Compound & Symmetry & Theory & Result \\
\hline
Sc2SbSe & Pmmn & PBEsol + SOC & electron phonon coupling lambda 0.23; three lowest branches share of lambda 14 %; superconducting temperature 0.00 K; superconducting temperature anisotropic 0.00 K; Sommerfeld coefficient with phonon enhancement 5.7 mJ/(K² mol of formula units); states of both spins at Fermi level 0.49 per eV per atom \\
LaNiGe2 & Cmcm & r²SCAN & electron phonon coupling lambda 0.40; three lowest branches share of lambda 18 %; superconducting temperature 0.30 K; superconducting temperature anisotropic 0.41 K; superconducting temperature by McMillan's formula 0.34 K; superconducting temperature by Allen and Dynes formula 0.34 K \\
Mg4RhPtSi2 & P-6m2, #187 & PBEsol + SOC & electron phonon coupling lambda 0.17; three lowest branches share of lambda 24 %; superconducting temperature 0.00 K; superconducting temperature anisotropic 0.00 K; Sommerfeld coefficient with phonon enhancement 3.9 mJ/(K² mol of formula units); states of both spins at Fermi level 0.17 per eV per atom \\
Fe3AlSi2 & P4/mmm, #123 & r²SCAN & electron phonon coupling lambda 0.20; three lowest branches share of lambda 26 %; superconducting temperature 0.00 K; superconducting temperature anisotropic 0.00 K; Sommerfeld coefficient with phonon enhancement 9.7 mJ/(K² mol of formula units); states of both spins at Fermi level 0.57 per eV per atom \\
SrNi2P4 & Fddd, #70 & r²SCAN & electron phonon coupling lambda 0.31; three lowest branches share of lambda 16 %; superconducting temperature 0.00 K; superconducting temperature anisotropic 0.00 K; Sommerfeld coefficient with phonon enhancement 7.2 mJ/(K² mol of formula units); states of both spins at Fermi level 0.34 per eV per atom \\
Y3As2S & Immm, #71 & r²SCAN & electron phonon coupling lambda 0.23; three lowest branches share of lambda 11 %; superconducting temperature 0.00 K; superconducting temperature anisotropic 0.00 K; Sommerfeld coefficient with phonon enhancement 4.2 mJ/(K² mol of formula units); states of both spins at Fermi level 0.24 per eV per atom \\
La3Rh2In3 & C2/m, #12 & r²SCAN & electron phonon coupling lambda 0.46; three lowest branches share of lambda 24 %; superconducting temperature 0.46 K; superconducting temperature anisotropic 0.48 K; superconducting temperature by McMillan's formula 0.53 K; superconducting temperature by Allen and Dynes formula 0.54 K \\
LaZn4 & Cmcm, #63 & r²SCAN & electron phonon coupling lambda 0.55; three lowest branches share of lambda 30 %; superconducting temperature 1.1 K; superconducting temperature anisotropic 1.2 K; superconducting temperature by McMillan's formula 1.3 K; superconducting temperature by Allen and Dynes formula 1.3 K \\
MoPt & Pmma, #51 & r²SCAN & electron phonon coupling lambda 0.39; three lowest branches share of lambda 26 %; superconducting temperature 0.33 K; superconducting temperature anisotropic 0.47 K; superconducting temperature by McMillan's formula 0.37 K; superconducting temperature by Allen and Dynes formula 0.37 K \\
Er2Rh3Si & R-3m, #166 & r²SCAN & electron phonon coupling lambda 0.49; three lowest branches share of lambda 29 %; superconducting temperature without 4f moments 0.85 K; superconducting temperature anisotropic without 4f moments 1.1 K; superconducting temperature by McMillan's formula without 4f moments 1.0 K; superconducting temperature by Allen and Dynes formula without 4f moments 1.0 K \\
Sr2PdPt2 & Immm, #71 & r²SCAN & electron phonon coupling lambda 0.33; three lowest branches share of lambda 34 %; superconducting temperature 0.00 K; superconducting temperature anisotropic 0.10 K; Sommerfeld coefficient with phonon enhancement 6.3 mJ/(K² mol of formula units); states of both spins at Fermi level 0.41 per eV per atom \\
Mg6Al7 & R-3m & r²SCAN & electron phonon coupling lambda 0.39; three lowest branches share of lambda 18 %; superconducting temperature 0.29 K; superconducting temperature anisotropic 0.29 K; superconducting temperature by McMillan's formula 0.35 K; superconducting temperature by Allen and Dynes formula 0.36 K \\